Simulation summary

silicon, pair made of a substitutional Se dopant and an O interstitial (Se_Si–Oᵢ), most stable geometry for each charge state by r2SCAN → minimum eigenvalue of the elastic dipole tensor P(q = +2), electron chemical potential at the VBM (positive for a defect that expands the host) 5.2 eV, elastic dipole tensor, middle principal component, q = +2, EF at VBM, positive if the defect expands the lattice 6.0 eV, highest principal component of the elastic dipole tensor, P_max (charge state +2, Fermi level at the valence band maximum, positive for expansion of the host) 19.9 eV
4H-silicon carbide, pair made of a Be atom occupying a Si lattice site and a Sc atom occupying a Si lattice site (Be_Si–Sc_Si), most stable geometry for each charge state by HSE06 (remark: not checked against measurements) → lowest eigenvalue of the elastic dipole tensor in charge state 0 (positive for lattice expansion) -2.8 eV, intermediate principal elastic dipole component, charge 0 (sign convention: positive = expansive) 11.4 eV, largest principal value of the elastic dipole tensor in charge state 0 (positive for lattice expansion) 20.7 eV
sinoite (disilicon dinitride oxide), Bi atom occupying a Si lattice site (Bi_Si), most stable geometry for each charge state by DD-r2SCAN (remark: the supercell may bias an open shell's anisotropy; not checked against measurements) → lowest eigenvalue of the elastic dipole tensor in charge state 0 (positive for lattice expansion) 6.5 eV, intermediate principal elastic dipole component, charge 0 (sign convention: positive = expansive) 10.1 eV, largest principal value of the elastic dipole tensor in charge state 0 (positive for lattice expansion) 22.6 eV
magnesium oxide, Pd interstitial (Pdᵢ), in the energetically most favorable arrangement on its migration route by HSE06 (remark: not checked against measurements) → lowest eigenvalue of the elastic dipole tensor in charge state 0 (positive for lattice expansion) 22.5 eV, intermediate principal elastic dipole component, charge 0 (sign convention: positive = expansive) 35.1 eV, largest principal value of the elastic dipole tensor in charge state 0 (positive for lattice expansion) 43.9 eV
ordered Hf₀.₅Zr₀.₅O₂ [Pc], pair made of a Ga atom occupying a Hf lattice site and a N atom occupying an O lattice site (Ga_Hf–N_O), chemically ordered alloy, most stable configuration at every charge state by HSE06 (remark: not checked against measurements) → minimum eigenvalue of the elastic dipole tensor P(q = -2), electron chemical potential at the VBM (positive for a defect that expands the host) -2.3 eV, elastic dipole tensor, middle principal component, q = -2, EF at VBM, positive if the defect expands the lattice 4.3 eV, highest principal component of the elastic dipole tensor, P_max (charge state -2, Fermi level at the valence band maximum, positive for expansion of the host) 10.0 eV
hafnium oxide [Pca2₁], pair made of a N atom occupying an O lattice site and a Sr atom occupying a Hf lattice site (N_O–Sr_Hf), most stable geometry for each charge state by HSE06 (remark: the supercell may bias an open shell's anisotropy; not checked against measurements) → lowest eigenvalue of the elastic dipole tensor in charge state 0 (positive for lattice expansion) 18.1 eV, intermediate principal elastic dipole component, charge 0 (sign convention: positive = expansive) 21.4 eV, largest principal value of the elastic dipole tensor in charge state 0 (positive for lattice expansion) 28.0 eV
α-quartz germanium dioxide, pair made of a F atom occupying an O lattice site and a F atom occupying an O lattice site (F_O–F_O), most stable geometry for each charge state by r2SCAN (remark: not checked against measurements) → lowest eigenvalue of the elastic dipole tensor in charge state 0 (positive for lattice expansion) -3.1 eV, intermediate principal elastic dipole component, charge 0 (sign convention: positive = expansive) 3.1 eV, largest principal value of the elastic dipole tensor in charge state 0 (positive for lattice expansion) 3.7 eV
α-alumina [R3̄c], pair made of a Ca atom occupying an Al lattice site and a Zr atom occupying an Al lattice site (Ca_Al–Zr_Al), most stable geometry for each charge state by HSE06 (remark: the supercell may bias an open shell's anisotropy; not checked against measurements) → minimum eigenvalue of the elastic dipole tensor P(q = -1), electron chemical potential at the VBM (positive for a defect that expands the host) 24.5 eV, elastic dipole tensor, middle principal component, q = -1, EF at VBM, positive if the defect expands the lattice 49.2 eV, highest principal component of the elastic dipole tensor, P_max (charge state -1, Fermi level at the valence band maximum, positive for expansion of the host) 49.2 eV
α-quartz silica, pair made of a Ge atom occupying a Si lattice site and a N atom occupying an O lattice site (Ge_Si–N_O), most stable geometry for each charge state by DD-r2SCAN (remark: the supercell may bias an open shell's anisotropy; not checked against measurements) → minimum eigenvalue of the elastic dipole tensor P(q = +1), electron chemical potential at the VBM (positive for a defect that expands the host) -1.0 eV, elastic dipole tensor, middle principal component, q = +1, EF at VBM, positive if the defect expands the lattice 1.7 eV, highest principal component of the elastic dipole tensor, P_max (charge state +1, Fermi level at the valence band maximum, positive for expansion of the host) 2.5 eV
aluminum nitride, pair made of a Be atom occupying an Al lattice site and a S atom occupying a N lattice site (Be_Al–S_N), most stable geometry for each charge state by HSE06 (remark: not checked against measurements) → lowest eigenvalue of the elastic dipole tensor in charge state 0 (positive for lattice expansion) 7.8 eV, intermediate principal elastic dipole component, charge 0 (sign convention: positive = expansive) 7.8 eV, largest principal value of the elastic dipole tensor in charge state 0 (positive for lattice expansion) 11.0 eV
monoclinic zirconia [P2₁/c], pair made of a N atom occupying an O lattice site and a Ta atom occupying a Zr lattice site (N_O–Ta_Zr), most stable geometry for each charge state by r2SCAN (remark: not checked against measurements) → lowest eigenvalue of the elastic dipole tensor in charge state 0 (positive for lattice expansion) -6.1 eV, intermediate principal elastic dipole component, charge 0 (sign convention: positive = expansive) -3.4 eV, largest principal value of the elastic dipole tensor in charge state 0 (positive for lattice expansion) -1.9 eV
gallium nitride, pair made of a Cd atom occupying a Ga lattice site and a F atom occupying a N lattice site (Cd_Ga–F_N), most stable geometry for each charge state by r2SCAN (remark: not checked against measurements) → minimum eigenvalue of the elastic dipole tensor P(q = +1), electron chemical potential at the VBM (positive for a defect that expands the host) 12.9 eV, elastic dipole tensor, middle principal component, q = +1, EF at VBM, positive if the defect expands the lattice 15.6 eV, highest principal component of the elastic dipole tensor, P_max (charge state +1, Fermi level at the valence band maximum, positive for expansion of the host) 17.0 eV
wurtzite beryllium oxide, F interstitial (Fᵢ), in the energetically most favorable arrangement on its migration route by DD-r2SCAN (remark: a rival form or path lies close; not checked against measurements) → minimum eigenvalue of the elastic dipole tensor P(q = +1), electron chemical potential at the VBM (positive for a defect that expands the host) 11.0 eV, elastic dipole tensor, middle principal component, q = +1, EF at VBM, positive if the defect expands the lattice 14.6 eV, highest principal component of the elastic dipole tensor, P_max (charge state +1, Fermi level at the valence band maximum, positive for expansion of the host) 29.0 eV
hexagonal lanthanum oxide [P3̄m1], pair made of a Hf atom occupying a La lattice site and an Y atom occupying a La lattice site (Hf_La–Y_La), most stable geometry for each charge state by r2SCAN (remark: the supercell may bias an open shell's anisotropy; not checked against measurements) → lowest eigenvalue of the elastic dipole tensor in charge state 0 (positive for lattice expansion) -12.4 eV, intermediate principal elastic dipole component, charge 0 (sign convention: positive = expansive) -8.2 eV, largest principal value of the elastic dipole tensor in charge state 0 (positive for lattice expansion) -0.8 eV
cubic diamond (carbon), pair made of a substitutional Mg dopant and a substitutional O dopant (Mg_C–O_C), most stable geometry for each charge state by r2SCAN → minimum eigenvalue of the elastic dipole tensor P(q = -1), electron chemical potential at the VBM (positive for a defect that expands the host) 23.1 eV, elastic dipole tensor, middle principal component, q = -1, EF at VBM, positive if the defect expands the lattice 30.3 eV, highest principal component of the elastic dipole tensor, P_max (charge state -1, Fermi level at the valence band maximum, positive for expansion of the host) 52.3 eV
cubic yttrium oxide, pair made of a N atom occupying an O lattice site and a N atom occupying an O lattice site (N_O–N_O), most stable geometry for each charge state by r2SCAN (remark: depends on the cell's size; not checked against measurements) → minimum eigenvalue of the elastic dipole tensor P(q = +4), electron chemical potential at the VBM (positive for a defect that expands the host) 7.5 eV, elastic dipole tensor, middle principal component, q = +4, EF at VBM, positive if the defect expands the lattice 14.0 eV, highest principal component of the elastic dipole tensor, P_max (charge state +4, Fermi level at the valence band maximum, positive for expansion of the host) 19.1 eV
zinc oxide, Br atom occupying an O lattice site (Br_O), most stable geometry for each charge state by HSE06 (remark: not checked against measurements) → minimum eigenvalue of the elastic dipole tensor P(q = +1), electron chemical potential at the VBM (positive for a defect that expands the host) 15.5 eV, elastic dipole tensor, middle principal component, q = +1, EF at VBM, positive if the defect expands the lattice 16.5 eV, highest principal component of the elastic dipole tensor, P_max (charge state +1, Fermi level at the valence band maximum, positive for expansion of the host) 16.5 eV